First-principles data

formula & symmetry & case & method & remark & result \\
\hline
BaAg2As2 & No. 139 & r2SCAN structure & HSE06 & - & ballistic-limit conductance per cross-sectional area, current crossing the (001) plane 0.153 ×10¹⁵ S/m²; ballistic-limit conductance per cross-sectional area, current crossing the (100) plane 0.107 ×10¹⁵ S/m²; ballistic-limit conductance per cross-sectional area, current crossing the (110) plane 0.116 ×10¹⁵ S/m²; ballistic-limit conductance per cross-sectional area, current crossing the (101) plane 0.114 ×10¹⁵ S/m²; ballistic-limit conductance per cross-sectional area, current crossing the (111) plane 0.118 ×10¹⁵ S/m² \\
dissociation of adsorbed HCl into adsorbed Cl and H on Ir(111) with 5.8 preadsorbed CO per nm² & - & 1.03 nm² cell & rev-vdW-DF2 & this method missed its lab check on clean surfaces' barriers; any barrier to entering the layer is left out & Ea,app (from the gas-phase reactant) -0.21 eV \\
NiSi2 & No. 225 & free-standing 1.71 nm thick (110) film, 9 atomic layers & PBEsol on rescaled r2SCAN geometries & - & density of states at the Fermi level 0.318 states/(eV atom) \\
amorphous InGaZnO4 & - & Ga atom (bonded to 5 O; to 4 O without the defect; 3.22 Å from the defect) at an O vacancy holding one H (charge +1; as H on metal; the missing O was bonded to 2 Ga and 2 Zn; nearest metals Zn at 1.7 Å, Ga at 1.7 Å, Ga at 2.3 Å, Zn at 2.6 Å and Zn at 3.6 Å) & r2SCAN & not checked against measurements; a learned potential made the glass; without the cell's charged background, about 0.2 eV higher per unit of positive charge; with the core hole its sign may differ & initial-state Ga 1s core-level shift (CLS) from the mean Ga binding energy in the defect-free film -0.07 eV; change in the atom's initial-state Ga 1s binding energy on introducing the defect -0.13 eV \\
Si2N2O & No. 36 & antimony dopant on a silicon site, charge +1, atom: O with 1 Si at 1.66 Å and 1 Sb at 1.87 Å, 1.9 Å from the defect & r2SCAN ΔSCF & such values missed their lab check & O 1s BE shift vs. pristine crystal 0.89 eV; initial-state contribution to the O 1s core-level shift relative to the perfect crystal 1.56 eV; screening contribution to the O 1s binding-energy shift with respect to the pristine crystal -0.67 eV \\
Ge in place of one Si atom in the top plane of the Ru/Si-terminated CsCl-type RuSi(110) surface & - & - & BEEF-vdW on rescaled rev-vdW-DF2 geometries & the same calculation in rev-vdW-DF2 missed its lab check on pure metals & Ge-for-Si substitution energy vs. solid germanium and silicon 0.04 eV; segregation energy relative to the equivalent site 4.2 Å below the surface (negative if this site is favored) -0.93 eV \\
orthorhombic (Pca2_1) Hf0.5Zr0.5O2(001) ferroelectric capacitor with Mo(110) electrodes at zero bias & - & 8 cation planes thick, ordered alloy, bcc Mo strained to fit the film, abrupt single-domain model, polarization counted from cubic fluorite, with 1/2 O removed for each outermost cation at its top interface & RPBE on r2SCAN+rVV10 geometries & not checked against measurements & shift in the average of the top and bottom electron barriers on switching the polarization from down to up -0.17 eV; net energy change on reversing the polarization from down to up 0.19 J m-2 \\
O dangling bond (backed by three Hf) near the interface of amorphous HfO2 on monolayer MoS2 & - & 1.5 Å into the amorphous HfO2 from interface 2 & HSE06+D3(BJ) & one site in one model; shallow levels aren't counted; the defect moves or rebonds away from this site & most stable charge state for EF at the valence band maximum of monolayer MoS2 1 e; charge state with the lowest formation energy for EF at the CBM of ML MoS2 -1 e \\
reaction 3 NiCp2(g) + 2 SiCl4(g) + 7 H2(g) → Ni3Si2(s) + 6 CpH(g) + 8 HCl(g) & - & - & rev-vdW-DF2 & this method missed its lab check, putting depositions too far uphill & E_elec(products) − E_elec(reactants) 0.59 eV; thermodynamic driving force as ΔG of reaction at 200 °C, each gas at 1 bar -0.98 eV; thermodynamic driving force as ΔG of reaction at 300 °C, each gas at 1 bar -1.40 eV; thermodynamic driving force as ΔG of reaction at 400 °C, each gas at 1 bar -1.79 eV \\
amorphous In-Ga-Zn-O (In:Ga:Zn = 1:3:2) & - & O atom (neighbours Ga at 1.85 Å (which has 4 O), Ga at 1.89 Å (4 O), Ga at 1.96 Å (5 O)), defect-free, quenched sample 4, 1 eV broadening, energy scale calibrated to ZnO's measured peak & r2SCAN with a full core hole & such values missed their lab check; a learned potential made the glass & oxygen K-edge XAS onset (0.25 Mb cross-section threshold) 533.02 eV; absorption-weighted mean photon energy ⟨E⟩ at the O K edge from 528 to 548 eV 538.77 eV; O K-edge XAS peak position (1st of 2 peaks) 535.4 eV; O K-edge absorption peak energy (2nd of 2 peaks) 537.3 eV \\
dimerized Si(100)-(2×1) surface saturated with one H atom per dimer atom & - & reaction Si-H* + Ru(dmbd)(CO)3 → Si-Ru(CO)3(dmbd·H)* (Ru(dmbd)(CO)3 = tricarbonyl(2,3-dimethylbutadiene)ruthenium), 1.18 nm² cell, gas at 10 Pa & transition-state theory on optB88-vdW//r2SCAN+rVV10 & r2SCAN+rVV10 missed its lab check on sticking probabilities; the product can fall back, so it assumes a further step that takes 1 s; the saddle may be that of another motion & log10 of the net rate per site in s⁻¹ at 150 °C, ignoring competing reactions -10.5; log10 of the net rate per site in s⁻¹ at 250 °C, ignoring competing reactions -11.1; log10 of the net rate per site in s⁻¹ at 350 °C, ignoring competing reactions -11.5; log10 of the net rate per site in s⁻¹ at 450 °C, ignoring competing reactions -11.8 \\
non-crystalline HfO2 layer over a non-crystalline SiO2 underlayer & - & Hf atom (bonded to 6 O at 1.97 to 2.73 Å; 2.1 Å from the defect's centre; 4.8 Å into the amorphous HfO2 from the interface) at an O vacancy (charge +1; spin moment 1 μB; 5.5 Å into the amorphous HfO2 from the interface) in a stack & PBEsol ΔSCF on HSE06 geometries & atoms' shifts narrowly missed their lab check; one small model of the interface; the mean of any spin-split line; the frozen core made Hf's shifts 21% too large in test molecules & Hf 4f XPS peak shift toward higher binding energy from the average position inside the amorphous HfO2 before the defect is introduced -0.47 eV \\